Relaxed structures from a DFT study of the reaction MeOH → OMe* + H* (dissociative adsorption) on bare Ge(100), with buckled dimers (p(2×2))

They can include metastable forms and reference structures, such as a clean host or a free molecule. Learned potentials proposed many of the starting structures, and made any amorphous part.

A slab (CGe56H20O), relaxed in r2SCAN+rVV10 with the first 32 atoms held:
78
Lattice="11.3135 0 0 0 11.3135 0 0 0 25" pbc="T T F"
H 3.683 0.842 6.007
H 9.322 0.855 6
H 4.815 1.974 6.007
H 10.459 1.992 6
H 0.855 3.665 6
H 6.498 3.683 6.007
H 1.992 4.802 6
H 7.63 4.815 6.007
H 3.665 6.511 6
H 9.34 6.498 6.007
H 4.802 7.649 6
H 10.472 7.63 6.007
H 0.842 9.34 6.007
H 6.511 9.322 6
H 1.974 10.472 6.007
H 7.649 10.459 6
Ge 2.828 0 6.938
Ge 8.485 0 6.938
Ge 0 2.828 6.938
Ge 5.657 2.828 6.938
Ge 2.828 5.657 6.938
Ge 8.485 5.657 6.938
Ge 0 8.485 6.938
Ge 5.657 8.485 6.938
Ge 1.414 1.414 8.352
Ge 7.071 1.414 8.352
Ge 4.243 4.243 8.352
Ge 9.899 4.243 8.352
Ge 1.414 7.071 8.352
Ge 7.071 7.071 8.352
Ge 4.243 9.899 8.352
Ge 9.899 9.899 8.352
Ge 11.306 0.009 9.761
Ge 8.529 2.788 9.762
Ge 2.785 2.869 9.762
Ge 0.009 5.639 9.755
Ge 5.649 5.667 9.761
Ge 2.875 8.443 9.759
Ge 8.44 8.529 9.76
Ge 5.665 11.307 9.759
Ge 4.219 1.43 11.085
Ge 7.092 4.223 11.086
Ge 9.878 7.081 11.067
Ge 1.441 9.881 11.079
Ge 9.921 1.397 11.263
Ge 1.39 4.258 11.264
Ge 4.266 7.052 11.264
Ge 7.048 9.925 11.26
Ge 11.307 8.474 12.432
Ge 2.817 0.016 12.473
Ge 5.653 2.831 12.467
Ge 8.479 5.669 12.473
Ge 8.485 0.004 12.716
Ge 11.312 2.825 12.734
Ge 2.819 5.662 12.713
Ge 5.647 8.504 12.723
Ge 1.442 7.237 14.041
Ge 9.91 9.74 13.99
Ge 1.571 1.433 14.064
Ge 7.091 1.567 14.061
Ge 4.202 4.098 14.051
Ge 9.741 4.221 14.064
Ge 7.223 7.132 14.067
Ge 4.071 9.874 14.064
Ge 4.946 0.701 14.84
Ge 6.331 4.994 14.836
Ge 10.622 6.363 14.829
Ge 0.664 10.645 14.983
Ge 8.959 8.077 15.636
Ge 3.268 2.396 15.668
Ge 8.008 3.305 15.653
Ge 2.394 8.902 15.685
H 9.416 0.616 16.262
H 10.739 1.746 16.658
O 11.221 11.094 16.931
C 10.225 0.837 16.96
H 10.806 10.268 17.223
H 9.843 0.939 17.974

A slab (CGe56H20O), relaxed in r2SCAN+rVV10 with the first 32 atoms held:
78
Lattice="11.3135 0 0 0 11.3135 0 0 0 25" pbc="T T F"
H 3.683 0.842 6.007
H 9.322 0.855 6
H 4.815 1.974 6.007
H 10.459 1.992 6
H 0.855 3.665 6
H 6.498 3.683 6.007
H 1.992 4.802 6
H 7.63 4.815 6.007
H 3.665 6.511 6
H 9.34 6.498 6.007
H 4.802 7.649 6
H 10.472 7.63 6.007
H 0.842 9.34 6.007
H 6.511 9.322 6
H 1.974 10.472 6.007
H 7.649 10.459 6
Ge 2.828 0 6.938
Ge 8.485 0 6.938
Ge 0 2.828 6.938
Ge 5.657 2.828 6.938
Ge 2.828 5.657 6.938
Ge 8.485 5.657 6.938
Ge 0 8.485 6.938
Ge 5.657 8.485 6.938
Ge 1.414 1.414 8.352
Ge 7.071 1.414 8.352
Ge 4.243 4.243 8.352
Ge 9.899 4.243 8.352
Ge 1.414 7.071 8.352
Ge 7.071 7.071 8.352
Ge 4.243 9.899 8.352
Ge 9.899 9.899 8.352
Ge 11.305 0.009 9.761
Ge 8.53 2.787 9.761
Ge 2.784 2.87 9.761
Ge 0.008 5.64 9.755
Ge 5.648 5.667 9.761
Ge 2.874 8.443 9.76
Ge 8.439 8.53 9.759
Ge 5.665 11.307 9.758
Ge 4.218 1.429 11.081
Ge 7.091 4.222 11.085
Ge 9.876 7.082 11.067
Ge 1.439 9.879 11.08
Ge 9.92 1.397 11.264
Ge 1.389 4.26 11.263
Ge 4.265 7.052 11.264
Ge 7.048 9.926 11.26
Ge 11.302 8.476 12.435
Ge 2.816 0.018 12.471
Ge 5.65 2.83 12.464
Ge 8.476 5.668 12.472
Ge 8.484 0.004 12.718
Ge 11.312 2.827 12.732
Ge 2.818 5.663 12.713
Ge 5.647 8.505 12.723
Ge 4.204 4.1 14.049
Ge 1.441 7.238 14.041
Ge 9.906 9.743 13.997
Ge 1.573 1.437 14.061
Ge 7.09 1.569 14.059
Ge 9.74 4.223 14.063
Ge 7.224 7.135 14.068
Ge 4.07 9.875 14.062
Ge 4.945 0.701 14.84
Ge 6.333 4.997 14.836
Ge 10.621 6.365 14.831
Ge 0.663 10.651 14.98
Ge 8.957 8.078 15.641
Ge 3.267 2.399 15.668
Ge 8.007 3.305 15.651
Ge 2.391 8.905 15.681
H 9.356 0.507 16.405
H 10.661 1.714 16.557
O 11.26 11.114 16.937
C 10.224 0.817 16.988
H 10.903 10.282 17.282
H 9.951 0.996 18.027

A slab (CGe56H20O), relaxed in r2SCAN+rVV10 with the first 32 atoms held:
78
Lattice="11.3135 0 0 0 11.3135 0 0 0 25" pbc="T T F"
H 3.683 0.842 6.007
H 9.322 0.855 6
H 4.815 1.974 6.007
H 10.459 1.992 6
H 0.855 3.665 6
H 6.498 3.683 6.007
H 1.992 4.802 6
H 7.63 4.815 6.007
H 3.665 6.511 6
H 9.34 6.498 6.007
H 4.802 7.649 6
H 10.472 7.63 6.007
H 0.842 9.34 6.007
H 6.511 9.322 6
H 1.974 10.472 6.007
H 7.649 10.459 6
Ge 2.828 0 6.938
Ge 8.485 0 6.938
Ge 0 2.828 6.938
Ge 5.657 2.828 6.938
Ge 2.828 5.657 6.938
Ge 8.485 5.657 6.938
Ge 0 8.485 6.938
Ge 5.657 8.485 6.938
Ge 1.414 1.414 8.352
Ge 7.071 1.414 8.352
Ge 4.243 4.243 8.352
Ge 9.899 4.243 8.352
Ge 1.414 7.071 8.352
Ge 7.071 7.071 8.352
Ge 4.243 9.899 8.352
Ge 9.899 9.899 8.352
Ge 11.307 0.006 9.759
Ge 8.528 2.783 9.76
Ge 2.789 2.872 9.761
Ge 0.01 5.649 9.76
Ge 5.638 5.667 9.754
Ge 2.87 8.443 9.763
Ge 8.443 8.532 9.759
Ge 5.666 11.306 9.762
Ge 4.223 1.435 11.088
Ge 7.077 4.219 11.066
Ge 9.882 7.098 11.078
Ge 1.431 9.876 11.087
Ge 9.923 1.388 11.261
Ge 1.399 4.265 11.261
Ge 4.263 7.05 11.265
Ge 7.052 9.923 11.265
Ge 8.471 5.651 12.425
Ge 5.669 2.82 12.478
Ge 0.019 8.471 12.474
Ge 2.828 11.312 12.469
Ge 0.006 2.824 12.709
Ge 2.832 5.655 12.729
Ge 5.666 8.479 12.72
Ge 8.501 11.301 12.729
Ge 9.738 4.244 13.971
Ge 7.242 7.093 14.044
Ge 1.564 1.44 14.062
Ge 7.127 1.563 14.076
Ge 4.218 4.084 14.065
Ge 1.442 7.223 14.059
Ge 9.876 9.721 14.066
Ge 4.105 9.877 14.055
Ge 6.361 4.961 14.83
Ge 0.698 10.608 14.835
Ge 4.976 0.702 14.856
Ge 10.666 6.289 14.965
Ge 8.083 3.304 15.631
Ge 3.27 2.383 15.669
Ge 8.921 8.03 15.683
Ge 2.397 8.934 15.653
O 11.171 5.378 16.823
H 10.465 4.744 17.025
H 0.908 6.914 17.653
C 0.135 6.217 17.971
H 10.554 6.764 18.269
H 0.506 5.591 18.781

A slab (CGe56H20O), relaxed in r2SCAN+rVV10 with the first 32 atoms held:
78
Lattice="11.3135 0 0 0 11.3135 0 0 0 25" pbc="T T F"
H 3.683 0.842 6.007
H 9.322 0.855 6
H 4.815 1.974 6.007
H 10.459 1.992 6
H 0.855 3.665 6
H 6.498 3.683 6.007
H 1.992 4.802 6
H 7.63 4.815 6.007
H 3.665 6.511 6
H 9.34 6.498 6.007
H 4.802 7.648 6
H 10.472 7.63 6.007
H 0.842 9.34 6.007
H 6.511 9.322 6
H 1.974 10.472 6.007
H 7.648 10.459 6
Ge 2.828 0 6.938
Ge 8.485 0 6.938
Ge 0 2.828 6.938
Ge 5.657 2.828 6.938
Ge 2.828 5.657 6.938
Ge 8.485 5.657 6.938
Ge 0 8.485 6.938
Ge 5.657 8.485 6.938
Ge 1.414 1.414 8.352
Ge 7.071 1.414 8.352
Ge 4.243 4.243 8.352
Ge 9.899 4.243 8.352
Ge 1.414 7.071 8.352
Ge 7.071 7.071 8.352
Ge 4.243 9.899 8.352
Ge 9.899 9.899 8.352
Ge 11.304 0.006 9.757
Ge 8.531 2.784 9.759
Ge 2.783 2.871 9.758
Ge 0.009 5.647 9.761
Ge 5.648 5.673 9.755
Ge 2.873 8.443 9.76
Ge 8.44 8.527 9.761
Ge 5.665 11.304 9.76
Ge 4.216 1.434 11.079
Ge 7.092 4.229 11.068
Ge 9.878 7.092 11.083
Ge 1.437 9.883 11.08
Ge 9.922 1.388 11.26
Ge 1.392 4.262 11.263
Ge 4.267 7.054 11.263
Ge 7.05 9.917 11.263
Ge 5.667 2.834 12.436
Ge 8.492 5.646 12.469
Ge 0.004 8.483 12.464
Ge 2.838 11.295 12.468
Ge 0.01 2.81 12.721
Ge 2.839 5.65 12.712
Ge 5.658 8.487 12.73
Ge 8.486 11.31 12.718
Ge 7.067 1.571 14
Ge 4.215 4.075 14.04
Ge 1.457 7.217 14.049
Ge 1.586 1.439 14.061
Ge 9.749 4.184 14.062
Ge 7.23 7.093 14.061
Ge 9.88 9.746 14.059
Ge 4.084 9.879 14.056
Ge 6.351 4.949 14.825
Ge 10.641 6.32 14.833
Ge 0.713 10.612 14.839
Ge 4.993 0.663 14.977
Ge 8.018 3.241 15.638
Ge 3.266 2.407 15.68
Ge 8.964 8.01 15.651
Ge 2.392 8.918 15.666
H 7.614 10.836 16.418
H 6.337 9.596 16.532
O 5.686 0.174 16.934
C 6.745 10.496 16.984
H 6.009 1.004 17.315
H 7.007 10.307 18.024

A slab (CGe56H20O), relaxed in r2SCAN+rVV10 with the first 32 atoms held:
78
Lattice="11.3135 0 0 0 11.3135 0 0 0 25" pbc="T T F"
H 3.683 0.842 6.007
H 9.322 0.855 6
H 4.815 1.974 6.007
H 10.459 1.992 6
H 0.855 3.665 6
H 6.498 3.683 6.007
H 1.992 4.802 6
H 7.63 4.815 6.007
H 3.665 6.511 6
H 9.34 6.498 6.007
H 4.802 7.649 6
H 10.472 7.63 6.007
H 0.842 9.34 6.007
H 6.511 9.322 6
H 1.974 10.472 6.007
H 7.649 10.459 6
Ge 2.828 0 6.938
Ge 8.485 0 6.938
Ge 0 2.828 6.938
Ge 5.657 2.828 6.938
Ge 2.828 5.657 6.938
Ge 8.485 5.657 6.938
Ge 0 8.485 6.938
Ge 5.657 8.485 6.938
Ge 1.414 1.414 8.352
Ge 7.071 1.414 8.352
Ge 4.243 4.243 8.352
Ge 9.899 4.243 8.352
Ge 1.414 7.071 8.352
Ge 7.071 7.071 8.352
Ge 4.243 9.899 8.352
Ge 9.899 9.899 8.352
Ge 11.309 0.004 9.764
Ge 8.52 2.793 9.757
Ge 2.792 2.866 9.757
Ge 0.013 5.647 9.759
Ge 5.642 5.671 9.761
Ge 2.873 8.44 9.763
Ge 8.447 8.522 9.757
Ge 5.666 11.301 9.758
Ge 4.229 1.434 11.082
Ge 7.085 4.228 11.082
Ge 9.88 7.084 11.082
Ge 1.44 9.874 11.093
Ge 9.914 1.4 11.25
Ge 1.409 4.269 11.253
Ge 4.26 7.054 11.274
Ge 7.044 9.905 11.253
Ge 2.829 0.009 12.476
Ge 5.623 2.858 12.456
Ge 8.455 5.691 12.455
Ge 11.303 8.485 12.476
Ge 0.014 2.825 12.692
Ge 2.834 5.645 12.735
Ge 5.668 8.48 12.736
Ge 8.489 11.3 12.692
Ge 7.016 1.485 13.996
Ge 9.829 4.298 13.996
Ge 1.559 1.453 14.066
Ge 4.249 4.1 14.061
Ge 7.212 7.064 14.06
Ge 1.456 7.231 14.067
Ge 9.859 9.754 14.068
Ge 4.083 9.859 14.067
Ge 0.687 10.626 14.843
Ge 4.879 0.703 14.861
Ge 10.614 6.433 14.863
Ge 7.859 3.455 15.228
Ge 6.096 5.217 15.238
Ge 3.243 2.438 15.673
Ge 8.875 8.07 15.674
Ge 2.377 8.937 15.674
H 9.025 1.055 16.524
H 10.276 2.322 16.575
H 5.796 5.518 16.716
O 8.322 2.989 16.896
C 9.322 1.994 17.014
H 9.477 1.798 18.076

A slab (CGe56H20O), relaxed in r2SCAN+rVV10 with the first 32 atoms held:
78
Lattice="11.3135 0 0 0 11.3135 0 0 0 25" pbc="T T F"
H 3.683 0.842 6.007
H 9.322 0.855 6
H 4.815 1.974 6.007
H 10.459 1.992 6
H 0.855 3.665 6
H 6.498 3.683 6.007
H 1.992 4.802 6
H 7.63 4.815 6.007
H 3.665 6.511 6
H 9.34 6.498 6.007
H 4.802 7.649 6
H 10.472 7.63 6.007
H 0.842 9.34 6.007
H 6.511 9.322 6
H 1.974 10.472 6.007
H 7.649 10.459 6
Ge 2.828 0 6.938
Ge 8.485 0 6.938
Ge 0 2.828 6.938
Ge 5.657 2.828 6.938
Ge 2.828 5.657 6.938
Ge 8.485 5.657 6.938
Ge 0 8.485 6.938
Ge 5.657 8.485 6.938
Ge 1.414 1.414 8.352
Ge 7.071 1.414 8.352
Ge 4.243 4.243 8.352
Ge 9.899 4.243 8.352
Ge 1.414 7.071 8.352
Ge 7.071 7.071 8.352
Ge 4.243 9.899 8.352
Ge 9.899 9.899 8.352
Ge 11.309 0.004 9.764
Ge 8.52 2.793 9.757
Ge 2.792 2.866 9.757
Ge 0.013 5.648 9.759
Ge 5.642 5.671 9.761
Ge 2.873 8.44 9.763
Ge 8.447 8.522 9.757
Ge 5.666 11.301 9.759
Ge 4.23 1.434 11.083
Ge 7.084 4.228 11.081
Ge 9.88 7.085 11.082
Ge 1.44 9.873 11.093
Ge 9.914 1.4 11.25
Ge 1.409 4.269 11.253
Ge 4.261 7.053 11.274
Ge 7.044 9.905 11.253
Ge 2.83 0.009 12.476
Ge 5.624 2.859 12.456
Ge 8.454 5.691 12.454
Ge 11.304 8.485 12.476
Ge 0.014 2.825 12.692
Ge 2.835 5.645 12.736
Ge 5.668 8.48 12.736
Ge 8.489 11.3 12.693
Ge 7.016 1.486 13.996
Ge 9.827 4.298 13.993
Ge 1.56 1.453 14.066
Ge 4.251 4.1 14.062
Ge 7.213 7.063 14.061
Ge 1.456 7.23 14.067
Ge 9.859 9.754 14.068
Ge 4.083 9.858 14.067
Ge 0.688 10.624 14.842
Ge 4.878 0.702 14.859
Ge 10.613 6.433 14.861
Ge 7.861 3.453 15.235
Ge 6.097 5.216 15.241
Ge 3.243 2.437 15.673
Ge 8.876 8.069 15.674
Ge 2.378 8.935 15.674
H 9.72 1.636 16.089
H 5.793 5.521 16.717
O 8.33 2.995 16.9
C 9.325 1.994 17.051
H 8.907 1.135 17.584
H 10.162 2.397 17.629

A slab (CGe56H20O), relaxed in r2SCAN+rVV10 with the first 32 atoms held:
78
Lattice="11.3135 0 0 0 11.3135 0 0 0 25" pbc="T T F"
H 3.683 0.842 6.007
H 9.322 0.855 6
H 4.815 1.974 6.007
H 10.459 1.992 6
H 0.855 3.665 6
H 6.498 3.683 6.007
H 1.992 4.802 6
H 7.63 4.815 6.007
H 3.665 6.511 6
H 9.34 6.498 6.007
H 4.802 7.649 6
H 10.472 7.63 6.007
H 0.842 9.34 6.007
H 6.511 9.322 6
H 1.974 10.472 6.007
H 7.649 10.459 6
Ge 2.828 0 6.938
Ge 8.485 0 6.938
Ge 0 2.828 6.938
Ge 5.657 2.828 6.938
Ge 2.828 5.657 6.938
Ge 8.485 5.657 6.938
Ge 0 8.485 6.938
Ge 5.657 8.485 6.938
Ge 1.414 1.414 8.352
Ge 7.071 1.414 8.352
Ge 4.243 4.243 8.352
Ge 9.899 4.243 8.352
Ge 1.414 7.071 8.352
Ge 7.071 7.071 8.352
Ge 4.243 9.899 8.352
Ge 9.899 9.899 8.352
Ge 11.308 0.005 9.766
Ge 8.52 2.794 9.758
Ge 2.791 2.868 9.756
Ge 0.013 5.648 9.758
Ge 5.641 5.672 9.76
Ge 2.873 8.441 9.763
Ge 8.446 8.524 9.757
Ge 5.665 11.302 9.758
Ge 4.226 1.433 11.081
Ge 7.081 4.228 11.08
Ge 9.878 7.085 11.079
Ge 1.439 9.872 11.096
Ge 9.914 1.402 11.253
Ge 1.408 4.27 11.252
Ge 4.261 7.055 11.273
Ge 7.044 9.908 11.254
Ge 8.446 5.697 12.448
Ge 2.824 0.014 12.48
Ge 5.619 2.858 12.453
Ge 11.3 8.482 12.478
Ge 0.014 2.828 12.695
Ge 2.835 5.645 12.734
Ge 5.668 8.483 12.734
Ge 8.491 11.299 12.698
Ge 7.001 1.475 13.994
Ge 9.825 4.309 13.982
Ge 1.558 1.459 14.075
Ge 4.25 4.102 14.061
Ge 7.211 7.07 14.06
Ge 1.461 7.23 14.067
Ge 9.861 9.753 14.073
Ge 4.082 9.859 14.066
Ge 0.69 10.627 14.846
Ge 4.867 0.702 14.874
Ge 10.617 6.434 14.857
Ge 7.868 3.419 15.205
Ge 6.111 5.209 15.222
Ge 3.238 2.448 15.684
Ge 8.877 8.067 15.677
Ge 2.383 8.933 15.673
H 5.809 5.506 16.703
O 8.334 2.88 16.854
H 9.98 4.099 17.258
C 8.997 3.83 17.67
H 8.41 4.749 17.794
H 9.148 3.377 18.651

A slab (CGe56H20O), relaxed in r2SCAN+rVV10 with the first 32 atoms held:
78
Lattice="11.3135 0 0 0 11.3135 0 0 0 25" pbc="T T F"
H 3.683 0.842 6.007
H 9.322 0.855 6
H 4.815 1.974 6.007
H 10.459 1.992 6
H 0.855 3.665 6
H 6.498 3.683 6.007
H 1.992 4.802 6
H 7.63 4.815 6.007
H 3.665 6.511 6
H 9.34 6.498 6.007
H 4.802 7.648 6
H 10.472 7.63 6.007
H 0.842 9.34 6.007
H 6.511 9.322 6
H 1.974 10.472 6.007
H 7.648 10.459 6
Ge 2.828 0 6.938
Ge 8.485 0 6.938
Ge 0 2.828 6.938
Ge 5.657 2.828 6.938
Ge 2.828 5.657 6.938
Ge 8.485 5.657 6.938
Ge 0 8.485 6.938
Ge 5.657 8.485 6.938
Ge 1.414 1.414 8.352
Ge 7.071 1.414 8.352
Ge 4.243 4.243 8.352
Ge 9.899 4.243 8.352
Ge 1.414 7.071 8.352
Ge 7.071 7.071 8.352
Ge 4.243 9.899 8.352
Ge 9.899 9.899 8.352
Ge 11.308 0.005 9.763
Ge 8.52 2.793 9.757
Ge 2.791 2.868 9.756
Ge 0.012 5.648 9.758
Ge 5.642 5.671 9.761
Ge 2.874 8.44 9.762
Ge 8.446 8.523 9.757
Ge 5.665 11.301 9.758
Ge 4.228 1.435 11.08
Ge 7.084 4.227 11.081
Ge 9.878 7.085 11.08
Ge 1.44 9.874 11.092
Ge 9.913 1.4 11.249
Ge 1.408 4.27 11.252
Ge 4.26 7.054 11.274
Ge 7.043 9.906 11.252
Ge 2.828 0.011 12.475
Ge 5.621 2.859 12.455
Ge 8.453 5.691 12.453
Ge 11.302 8.486 12.475
Ge 0.013 2.827 12.691
Ge 2.833 5.646 12.735
Ge 5.667 8.482 12.735
Ge 8.487 11.302 12.692
Ge 7.015 1.487 13.996
Ge 9.828 4.3 13.995
Ge 1.558 1.457 14.065
Ge 4.248 4.102 14.06
Ge 7.211 7.065 14.059
Ge 1.458 7.234 14.066
Ge 9.857 9.756 14.066
Ge 4.082 9.859 14.066
Ge 0.685 10.629 14.84
Ge 4.879 0.702 14.861
Ge 10.614 6.436 14.858
Ge 7.857 3.459 15.227
Ge 6.094 5.22 15.237
Ge 3.242 2.439 15.673
Ge 8.875 8.071 15.672
Ge 2.377 8.939 15.674
H 8.978 1.044 16.582
H 10.252 2.289 16.558
H 5.795 5.52 16.715
O 8.315 3.001 16.898
C 9.303 1.995 17.03
H 9.479 1.836 18.095
